Simulation summary

- Ti2NbO5N (P2_1/c, monoclinic): r²SCAN elastic shear modulus 105 GPa, elastic modulus (E) 271 GPa
- ReB (P-6m2): PBEsol elastic shear modulus 243 GPa, elastic modulus (E) 598 GPa
- LaDyTi2O5S2 (I4mm, tetragonal): r²SCAN elastic shear modulus 63 GPa, elastic modulus (E) 164 GPa
- Ti7O11 (C2/m, monoclinic): r²SCAN elastic shear modulus 97 GPa, elastic modulus (E) 247 GPa
- Sr21La6O26 (Fm-3m, cubic): r²SCAN elastic shear modulus 60 GPa, elastic modulus (E) 150 GPa
- Al4ZrCN4 (R3m, rhombohedral): r²SCAN elastic shear modulus 132 GPa, elastic modulus (E) 327 GPa
- PbBi8Se (Imm2, orthorhombic): r²SCAN+rVV10 elastic shear modulus 17 GPa, elastic modulus (E) 45 GPa
- FeRuP8 (C2, monoclinic): r²SCAN elastic shear modulus 118 GPa, elastic modulus (E) 281 GPa
- Tl3MoNF5 (P1): r²SCAN+U elastic shear modulus 7 GPa, elastic modulus (E) 20 GPa
- Ta2Nb2C3S2 (R-3m, rhombohedral): r²SCAN+D4 elastic shear modulus 66 GPa, elastic modulus (E) 165 GPa
- ZrNbSn (I4/mmm, tetragonal): r²SCAN elastic shear modulus 47 GPa, elastic modulus (E) 125 GPa
- AlC2P (P-4m2, tetragonal): r²SCAN elastic shear modulus 170 GPa, elastic modulus (E) 402 GPa
- Mn3Fe4Co8Ga (P4/mmm, tetragonal): r²SCAN elastic shear modulus 119 GPa, elastic modulus (E) 297 GPa
- Cu15In4CrS20 (I-4): r²SCAN+rVV10 elastic shear modulus 20 GPa, elastic modulus (E) 56 GPa
- HgAl2SiAs4 (I-4, tetragonal): r²SCAN+rVV10 elastic shear modulus 39 GPa, elastic modulus (E) 100 GPa
- KSbS2 (C2/c): r²SCAN+rVV10 elastic shear modulus 15 GPa, elastic modulus (E) 36 GPa
- Ti2O3 (Pbca, orthorhombic): r²SCAN+U elastic shear modulus 83 GPa, elastic modulus (E) 219 GPa; vs experimental value: Ti2O3 (α-Al2O3 type, R-3c): shear modulus 94.51 GPa (296 K, Hill average of single-crystal constants, ultrasonic pulse)
- K3Bi2InS6 (C2/m, monoclinic): r²SCAN+rVV10 elastic shear modulus 27 GPa, elastic modulus (E) 67 GPa
- Sc5As4Te (Immm, orthorhombic): r²SCAN elastic shear modulus 59 GPa, elastic modulus (E) 143 GPa
- MgRu (P4/mmm, tetragonal): r²SCAN elastic shear modulus 32 GPa, elastic modulus (E) 88 GPa
- LuNiSi3 (Cmmm, orthorhombic): r²SCAN elastic shear modulus 93 GPa, elastic modulus (E) 227 GPa
- Hf2Zr2CN3 (R-3m, rhombohedral): r²SCAN elastic shear modulus 175 GPa, elastic modulus (E) 430 GPa
- kyawthuite (BiSbO4) (C2/c, monoclinic): r²SCAN elastic shear modulus 64 GPa, elastic modulus (E) 159 GPa
- Mg2AgB3 (P-3m1, trigonal): r²SCAN elastic shear modulus 78 GPa, elastic modulus (E) 192 GPa